First-principles data

Compound  Case  Functional  Remark  Result
thermal atomic layer deposition of Ru on Ru(0001) using Ru(cod)(CO)₃ followed by O₃  doses: 10 Pa for 2 s then 100 Pa for 10 s, with 5 s purges, cod: 1,5-cyclooctadiene  a mean-field microkinetic model on optB88-vdW//rev-vdW-DF2 (worse than guessing on published processes)  this model missed its lab check; the model has no sink for the precursor's carbon, so any that stays limits growth; no growth of Ru, with solid RuO2 favoured; that may be false, as this functional puts deposition too far uphill  net Ru growth per cycle (100 °C) 0.00 atoms/nm²; net Ru growth per cycle (200 °C) 0.00 atoms/nm²
thermal ALD of RuSi on Ru/Si-terminated CsCl-type RuSi(110) from Ru(Me-amd)2(CO)2, then SiH4, then H2  doses: 10 Pa for 2 s then 100 Pa for 10 s then 100 Pa for 10 s, with 5 s purges, Me-amd: N,N'-dimethylacetamidinate  a mean-field microkinetic model on r²SCAN+rVV10//rev-vdW-DF2 (worse than guessing on published processes)  this model missed its lab check; growth from the precursor alone may be false; the model has no sink for the precursor's carbon, so any that stays limits growth; saturation is unsure, as dense layers rebuild the surface; no growth of RuSi, with solid Si3N4 favoured; that may be false, as this functional puts deposition too far uphill  net Ru growth per cycle (200 °C) 0.020 atoms/nm²; net Si growth per cycle (200 °C) 0.031 atoms/nm²